Simulation summary

tantalum nitride (P-62m, hexagonal), ε-phase structure, in shear on (01-10) along [2-1-10], other stresses relaxed / r²SCAN / strain normal to the plane (at 21% shear strain): 0.2 % / strain normal to the plane (at 24.5% shear strain): 0.0 % / strain normal to the plane (at 25.6% shear strain): -0.2 % / strain normal to the plane (at 28% shear strain): -1.0 %
germanium (Fd-3m, cubic), ordered alloy formed by replacing 1 out of every 16 Ge atoms with B, neutral Ge15B cell of symmetry F-43m, in shear on (111) along [11-2], other stresses relaxed / r²SCAN / strain normal to the plane (at 1.4% shear strain): 0.0 % / strain normal to the plane (at 3.5% shear strain): 0.0 % / strain normal to the plane (at 7% shear strain): 0.0 % / strain normal to the plane (at 10.5% shear strain): 0.0 % / strain normal to the plane (at 14% shear strain): 0.1 % / strain normal to the plane (at 17.5% shear strain): 0.1 %
KTaO3 (Pm-3m), cubic perovskite structure, in shear on (110) along [1-10], other stresses relaxed / r²SCAN (remark: past the first instability in r2SCAN) / strain normal to the plane (at 21% shear strain): 6.0 % / strain normal to the plane (at 24.5% shear strain): 7.9 % / strain normal to the plane (at 28% shear strain): 9.9 % / strain normal to the plane (at 31.5% shear strain): 12.0 % / strain normal to the plane (at 35% shear strain): 14.0 % / strain normal to the plane (at 38.5% shear strain): 15.9 %
nickel monoaluminide (Pm-3m, cubic), in shear on (110) along [1-10], other stresses relaxed / r²SCAN (remark: past the first instability in r2SCAN) / strain normal to the plane (at 49% shear strain): 8.8 % / strain normal to the plane (at 52.5% shear strain): 10.7 % / strain normal to the plane (at 56% shear strain): 12.8 % / strain normal to the plane (at 57.8% shear strain): 14.0 % / strain normal to the plane (at 59.5% shear strain): 15.2 %